Computed values

Task: estimate the DFT-r2SCAN result for Co2C in Pnnm, #58 (-0.75% equibiaxial strain in (001)) (remark: without LO-TO splitting).
Answer: ω_max(Γ) 698 cm-1

Task: estimate the DFT-PBEsol result for Nb7Cu in P4/mmm, #123 (remark: without LO-TO splitting).
Answer: ω_max(Γ) 249 cm-1

Task: estimate the DFT-HSE06 result for L12 PtCu3 (remark: without LO-TO splitting).
Answer: ω_max(Γ) 224 cm-1

Q: What does MACE-MPA-0 (machine-learned potential) give for AgCuHgSnS4 in I-4, #82 (+1.5% equibiaxial strain in (100))?
A: The minimum optical phonon frequency ω_min at the Γ point (imaginary modes negative) is 34.62 cm-1.